LaMgN3 (P-1) by r²SCAN -> interband imaginary permittivity ε″ at 3 eV 5.8, interband imaginary permittivity ε″ at 5 eV 4.7
LaTeCl (P4/nmm) by r2SCAN+rVV10 -> electron effective mass m* 0.44 m_e
SrMg3 (R-3m) by r²SCAN -> interband imaginary permittivity ε″ at 0.5 eV 78, interband imaginary permittivity ε″ at 0.75 eV 57, interband imaginary permittivity ε″ at 1 eV 37, interband imaginary permittivity ε″ at 1.25 eV 19, interband imaginary permittivity ε″ at 1.5 eV 11, interband imaginary permittivity ε″ at 2 eV 10
Cs2Cu3HfF12 (R-3m) by r²SCAN -> effective valence band density of states (300 K) 6.2e+20 per cm³, E(VB) − E(VB−1) in the spin channel of the valence-band maximum 0.02 eV, depth of the opposite-spin valence-band top below the VBM 0.03 eV
Sc2MgAu2 (P4/mbm) by r²SCAN -> unscreened free-carrier plasma energy ħω_p 3.99 eV, minimum unscreened plasma energy over polarizations 3.58 eV, first (lowest) plasmon energy 4.80 eV, width Δ(ħω) of the transparency band above the plasmon 0.00 eV, LSPR quality factor −ε′/ε″ (λ = 633 nm) 0.33, solar absorptance αs (opaque) 38 %
BaAu11In (C2/m) by r²SCAN -> nearest-neighbour Au–Au distance 2.78 Å, closest Au–In contact distance 2.78 Å, closest Ba–Au contact distance 3.41 Å
Ti4PtZn3 (Pmma) by r²SCAN -> closest Ti–Zn contact distance 2.73 Å, closest Ti–Pt contact distance 2.77 Å
Ba3Bi2 (R-3c) by r2SCAN+rVV10 -> formation enthalpy -1.07 eV/atom
Ti2Co5AlB2 (P4/mbm) by r²SCAN -> magnetic moment 0.15 μB per atom
SrIrGa6 (P4/mmm) by r²SCAN -> interband imaginary permittivity ε″ at 0.5 eV 69, interband imaginary permittivity ε″ at 0.75 eV 58, interband imaginary permittivity ε″ at 1 eV 40, interband imaginary permittivity ε″ at 1.25 eV 26, interband imaginary permittivity ε″ at 1.5 eV 19, interband imaginary permittivity ε″ at 2 eV 17
MgPd2In3 (Cmcm) by r²SCAN -> interband imaginary permittivity ε″ at 3 eV 8.2, interband imaginary permittivity ε″ at 5 eV 5.6
BiCdO2Br (P2_1/m) by r2SCAN+rVV10 -> formation enthalpy -1.31 eV/atom